{"compound": "[Cu(C2H4N4)(H2O)5]2+ in water", "system": "octahedral, doublet, ligand bound by 1 ring N, protonated at ring N; ligand, in any protonation state: 3-amino-1,2,4-triazole", "method": "ωB97M-V/SMD//B3LYP-D4 with no outer waters", "Cu–N(ring) Wiberg bond index": 0.28, "smallest Cu–O(water) Wiberg bond index (WBI)": 0.06, "Cu–H₂O Wiberg bond order (highest value)": 0.17}
{"compound": "monocation [Cu(C3H4N2)(OH)(H2O)3]⁺ in water solution", "system": "square pyramidal, doublet, ligand bound by 1 ring N, protonated at ring N; ligand, in any protonation state: pyrazole", "method": "ωB97M-V/SMD//B3LYP-D4 with no outer waters", "Cu–N(ring) Wiberg bond index": 0.25, "Wiberg index W_Cu–OH": 0.34, "smallest Cu–O(water) Wiberg bond index (WBI)": 0.06, "Cu–H₂O Wiberg bond order (highest value)": 0.15}
{"compound": "monocation [Cu(C2H3N3)(H2O)2]⁺ in water solution", "system": "T-shaped, singlet, ligand bound by 1 ring N, protonated at ring N; ligand, in any protonation state: 1,2,3-triazole", "method": "ωB97M-V/SMD//B3LYP-D4 with no outer waters", "Cu–N(ring) Wiberg bond index": 0.26, "smallest Cu–O(water) Wiberg bond index (WBI)": 0.05, "Cu–H₂O Wiberg bond order (highest value)": 0.17}
{"compound": "monocation [Cu(C3H4N2)2]⁺ in water solution", "system": "linear, singlet, ligand bound by 2 ring N, protonated at ring N ×2; ligand, in any protonation state: imidazole", "method": "ωB97M-V/SMD//B3LYP-D4 with no outer waters", "Cu–N(ring) Wiberg bond index": 0.28}
{"compound": "[Cu(CHN4)(H2O)2] species in an aqueous medium", "system": "T-shaped, singlet, ligand bound by 1 ring N; ligand, in any protonation state: tetrazolate", "method": "ωB97M-V/SMD//B3LYP-D4 with no outer waters", "remark": "a structure keeps a stray imaginary mode", "Cu–N(ring) Wiberg bond index": 0.29, "smallest Cu–O(water) Wiberg bond index (WBI)": 0.04, "Cu–H₂O Wiberg bond order (highest value)": 0.18}